Computed values

[optB88-vdW//rev-vdW-DF2] reaction Pt(CH3)3(Cp)* → Pt(CH2)(CH3)2(Cp)* + H* on Si-terminated PtSi(011) (axes b < a < c) precovered with 5.7 Cl per nm², A = 1.58 nm² (remark: the same calculation in rev-vdW-DF2 missed its lab check on clean surfaces' barriers; the surface itself rearranges; the layer rearranges into a higher form than its reference, and a lower one may exist; it binds differently on the clean surface): coverage-induced shift of the transition-state energy from its clean-surface value, both relative to the gas phase = 1.77 eV
[optB88-vdW//rev-vdW-DF2] reaction Si2Cl6* → 2 SiCl3* on Ni/Si-terminated NiSi(111) precovered with 1.9 acac per nm², 1.54 nm² cell, acac: acetylacetonate (remark: the same calculation in rev-vdW-DF2 missed its lab check on clean surfaces' barriers; DFT didn't follow the whole path; the clean surface's cell may differ in width; the clean surface's value is doubtful; further bonds break past the saddle; it binds differently on the clean surface): coverage-induced shift of the transition-state energy from its clean-surface value, both relative to the gas phase = 0.19 eV
[r2SCAN+rVV10//rev-vdW-DF2] the reaction H2O2* + O* → OOH* + OH* on Mo(110) precovered with 10.7 O per nm², 1.12 nm² cell (remark: the same calculation in rev-vdW-DF2 missed its lab check on clean surfaces' barriers; the layer has a lower arrangement that the search missed; the layer rearranges into a higher form than its reference, and a lower one may exist; only an estimate, as no saddle converged; the clean surface's value is doubtful): coverage-induced shift of the transition-state energy from its clean-surface value, both relative to the gas phase = 0.59 eV
[RPBE//rev-vdW-DF2] loss of one H atom from adsorbed Rh(CH2CHCH2)3 to the Rh(211) surface, leaving Rh(CH2CHCH2)2(CH2CHCH)* and H*, at a NH precoverage of 7.9 per nm², A = 1.78 nm² (remark: the layer rearranges into a higher form than its reference, and a lower one may exist; the barrier may be too low, as DFT didn't follow the whole path; it binds differently on the clean surface): coverage-induced shift of the transition-state energy from its clean-surface value, both relative to the gas phase = 3.46 eV
[r2SCAN+rVV10//rev-vdW-DF2] the reaction SiH3Cl* → SiH2Cl* + H* on Si-terminated NiSi2(111) precovered with 9.5 Cl per nm², 1.15 nm² cell (remark: the same calculation in rev-vdW-DF2 missed its lab check on clean surfaces' barriers; the surface itself rearranges; the layer rearranges into a higher form than its reference, and a lower one may exist; it binds differently on the clean surface): coverage-induced shift of the transition-state energy from its clean-surface value, both relative to the gas phase = 1.41 eV
[r2SCAN+rVV10//rev-vdW-DF2] the reaction Mo((CH3)3CN)2(N(CH3)2)2* → Mo(CH3C(CH2)(CH3)N)((CH3)3CN)(N(CH3)2)2* + H* on Si-terminated tetragonal MoSi2(112) precovered with 4.8 H per nm², 1.65 nm² cell (remark: the same calculation in rev-vdW-DF2 missed its lab check on clean surfaces' barriers; it binds differently on the clean surface): coverage-induced shift of the transition-state energy from its clean-surface value, both relative to the gas phase = 0.24 eV
[optB88-vdW//rev-vdW-DF2] reaction Ru(dmpd)2* → Ru(CH3C(CH2)CHC(CH2)CH2)(dmpd)* + H* on Ru(10-15) precovered with 1.2 dmpd per nm², 1.69 nm² cell, dmpd: 2,4-dimethylpentadienyl (remark: the same calculation in rev-vdW-DF2 missed its lab check on clean surfaces' barriers; it binds differently on the clean surface): coverage-induced shift of the transition-state energy from its clean-surface value, both relative to the gas phase = 0.96 eV
[optB88-vdW//rev-vdW-DF2] the reaction Ti(N(CH3)2)4* → Ti(CH3NCH2)(N(CH3)2)3* + H* on Si-terminated C54-TiSi2(111) precovered with 7.7 CH3 per nm², 1.82 nm² cell (remark: the same calculation in rev-vdW-DF2 missed its lab check on clean surfaces' barriers; the surface itself rearranges; it binds differently on the clean surface): coverage-induced shift of the transition-state energy from its clean-surface value, both relative to the gas phase = 1.65 eV
[rev-vdW-DF2] reaction Si3H8* + I* -> SiH3SiH2SiH2* + HI* on silicon-terminated NbSi2(10-12) precovered with 5.2 I/nm², A = 1.53 nm² (remark: this method missed its lab check on clean surfaces' barriers; the barrier may be too high, as the path starts above the reactants' lowest state; the surface itself rearranges; it binds differently on the clean surface; the clean surface's value is doubtful): coverage-induced shift of the transition-state energy from its clean-surface value, both relative to the gas phase = 1.66 eV
[optB88-vdW//rev-vdW-DF2] reaction Ir(MeCp)(cod)* → Ir(cod)* + (MeCp)* on Ir(111) precovered with 5.0 O per nm², 1.61 nm² cell, cod: 1,5-cyclooctadiene (remark: the same calculation in rev-vdW-DF2 missed its lab check on clean surfaces' barriers; the barrier may be too high, as the path starts above the reactants' lowest state; the saddle is mainly another motion than the bond's breaking; the clean surface's value is doubtful): coverage-induced shift of the transition-state energy from its clean-surface value, both relative to the gas phase = 0.02 eV
[optB88-vdW//rev-vdW-DF2] SiH2Cl2* → SiH2Cl* + Cl* on Si-terminated TaSi2(10-12) with 11.8 Si/nm² preadsorbed, A = 1.53 nm² (remark: the same calculation in rev-vdW-DF2 missed its lab check on clean surfaces' barriers; it binds differently on the clean surface): coverage-induced shift of the transition-state energy from its clean-surface value, both relative to the gas phase = 0.49 eV
[r2SCAN+rVV10//rev-vdW-DF2] reaction H2* + Cl* -> HCl* + H* on aluminum/iridium-terminated IrAl(110) precovered with 7.8 Cl/nm², A = 1.02 nm² (remark: the same calculation in rev-vdW-DF2 missed its lab check on clean surfaces' barriers; the layer rearranges into a higher form than its reference, and a lower one may exist; the clean surface's value is doubtful; it binds differently on the clean surface): coverage-induced shift of the transition-state energy from its clean-surface value, both relative to the gas phase = 0.73 eV
[optB88-vdW//rev-vdW-DF2] the reaction SiH3Cl* → SiH2Cl* + H* on Si-terminated Mo3Si(110) precovered with 17.7 F per nm², 1.35 nm² cell (remark: the same calculation in rev-vdW-DF2 missed its lab check on clean surfaces' barriers; the surface itself rearranges; the layer rearranges into a higher form than its reference, and a lower one may exist; it binds differently on the clean surface): coverage-induced shift of the transition-state energy from its clean-surface value, both relative to the gas phase = 3.81 eV
[RPBE//rev-vdW-DF2] bond scission in Co(CO)3(NO)* to give Co(CO)3* and NO* on Si-terminated CoSi2(111) with a pre-existing I adlayer of 5.4 atoms per nm², A = 1.12 nm² (remark: the clean surface's value is doubtful; only an estimate, as no saddle converged): coverage-induced shift of the transition-state energy from its clean-surface value, both relative to the gas phase = 1.80 eV